{"formula": "gaseous SnMe3(tBu)⁺", "case": "doublet, cation of: (tert-butyl)trimethyltin", "xc": "ωB97X-D3(BJ)", "shortest Sn–C bond length (central atom to ligand) [Å]": 2.109, "longest center-to-ligand Sn–C distance [Å]": 2.493, "θ_min(C–Sn–C) [°]": 100, "maximum C–Sn–C valence angle [°]": 117}
{"formula": "isolated neutral He–Ni diatomic system", "case": "lowest-lying state found, unrestricted orbitals", "xc": "scalar-relativistic r²SCAN", "twice the total spin projection (2S_z) at 0.05 Å": 0.00, "twice the total spin projection (2S_z) at 0.07 Å": 0.00, "twice the total spin projection (2S_z) at 0.1 Å": 0.00, "twice the total spin projection (2S_z) at 0.125 Å": 0.00, "twice the total spin projection (2S_z) at 0.15 Å": 0.00, "twice the total spin projection (2S_z) at 0.2 Å": 0.00}
{"formula": "adsorbate-free Mo(110)", "case": "Cl atom (in C10H9ClHf; bonded to Hf, and to 3 Mo of the surface) of reacted HfCp2Cl2 (split into C10H9ClHf (on Mo), H (on Mo) and Cl (on Mo)), 0.89 nm⁻² coverage", "xc": "r²SCAN ΔSCF on r²SCAN+rVV10 geometries", "remark": "not checked against measurements; other products may be lower", "core-level Cl 2p3/2 binding-energy shift (relative to Cl bonded to Hf in gaseous HfCp2Cl2, after adding the adsorbate-free surface's work function) [eV]": 0.20, "initial-state part of the Cl 2p3/2 shift (relative to Cl bonded to Hf in gaseous HfCp2Cl2, after adding the adsorbate-free surface's work function) [eV]": 2.91, "final-state (screening) part of the Cl 2p3/2 shift (relative to Cl bonded to Hf in gaseous HfCp2Cl2, after adding the adsorbate-free surface's work function) [eV]": -2.71}
{"formula": "formation of the SbBr2⁺/Cl⁻ ion pair in electron collisions with free SbClBr2 molecules", "xc": "B2GP-PLYP-D3(BJ)//ωB97X-D3(BJ)", "remark": "not checked against measurements", "thermochemical onset at 0 K [eV]": 7.79}
{"formula": "the aqueous cleavage of the Sc-N bond of Sc(OH)2(H2O)-NHSc(OH)2(H2O) (a cluster model of ScN) by F⁻", "case": "3 further explicit waters, etchant at 1 mol/L, a path on which the metal first binds the new group", "xc": "r²SCAN-D4/SMD//B3LYP-D4", "remark": "this method missed its lab check; the change with temperature is unreliable; the metal has fewer neighbors than in many solids, so may react far more easily than its film; the metal may hold too few waters; ωB97M-V's barriers on metals are below measured ones; forms with a further bridge, which can be much lower, were left out", "log₁₀(k_TST/s⁻¹) per bond (80 °C, [etchant] = 1 M)": 7.3}
{"formula": "Al-terminated θ-CuAl2(110) / 11 atomic planes of Ta-terminated rock-salt TaN(111) / Al-terminated θ-CuAl2(110) junction", "case": "bottom-to-top order, 3:7:3 commensurate interface supercell (surface cells per layer), max. strain 2.1%, layer-to-layer twist of close-packed rows 17°, then 17°", "xc": "DFT (r2SCAN)", "remark": "an idealized interface; a lower structure may exist", "sum of net atomic Bader charges in the bottom CuAl2 per unit area [e/nm²]": -2.4, "total Bader net charge of the TaN divided by cross-sectional area [e/nm²]": 4.9, "Q_Bader/A of the upper CuAl2 [e/nm²]": -2.5}
{"formula": "Ti-doped polar orthorhombic ZrO2 (Pca2₁) with Ti on 6.25% of cation sites", "case": "εxx = εyy = -2% referred to the polar phase's (111) plane, this phase's own lowest-energy orientation, one SQS realization, Zr30Ti2O64", "xc": "HSE06 on r²SCAN+rVV10 geometries", "remark": "not checked against measurements", "E_HOMO − E_HOMO(polar Pca2_1 film), anion-aligned [eV]": 0.00, "CBM position referenced to the CBM of the polar Pca21 film, using anion alignment [eV]": 0.00}
{"formula": "AlCl3 on unpassivated In0.5Ga0.5As(110)", "case": "not dissociated, surface concentration 0.69E14 cm-2", "xc": "HSE06-D3//r²SCAN+rVV10", "remark": "the same calculation in r2SCAN+rVV10 missed its lab check; the alloy is an ordered stand-in", "ΔE_ads relative to ½ Al2Cl6(g) [eV]": -1.73}
{"formula": "4H-SiC", "sg": "P63mc", "case": "Hf_C defect, 4H phase, hexagonal carbon site, charge state 0, Hf displaced on relaxation as in a vacancy-interstitial pair, averaged over crystal directions", "xc": "HSE06 (partly with r²SCAN force constants) + T-matrix and Boltzmann transport", "remark": "the same calculation in r2SCAN missed its lab check; from a small supercell, whose images affect the defect strongly", "defect concentration giving ΔκL/κL,0 = −10% at 300 K [per cm³]": 9.4e+17, "defect concentration giving ΔκL/κL,0 = −50% at 300 K [per cm³]": 1.6e+19}
{"formula": "Si(100)-(2×1):NH2,H (1 NH2 + 1 H per dimer, all NH2 on one side of the row)", "case": "reaction N-H* + AlMe3 → N-AlMe2* + CH4 (first ligand exchange), cell area 1.18 nm²", "xc": "r²SCAN+rVV10", "remark": "its k-points omit Γ, so the gap may be too wide", "ε_HOMO of the starting slab relative to the vacuum level [eV]": -4.53, "pre-reaction slab LUMO (vs. vacuum) [eV]": -3.01, "post-reaction HOMO level of the slab relative to E_vac (any gaseous by-product removed) [eV]": -4.28}
{"formula": "bixbyite In2O3", "case": "N_i defect", "xc": "r²SCAN with HSE06 band edges", "remark": "a lower state may be missing; a further charge may be stable", "q_max (stable charge states) [e]": 3, "lowest stable net charge [e]": 0.00}
{"formula": "the gas-phase dissociation ZnEt(OSiMe3) → ZnEt + OSiMe3", "xc": "PBE0-D3(BJ)//ωB97X-D3(BJ)", "remark": "not checked against measurements", "ΔE_diss(0 K) [eV]": 4.35}